Hf₄RbN₅ (R-3m, rhombohedral)
functional: r²SCAN
elongation of the equilibrium shape: 1

Ca₂TeO₅ (Pnma, orthorhombic)
functional: r²SCAN
volume: 12.9 Å³ per atom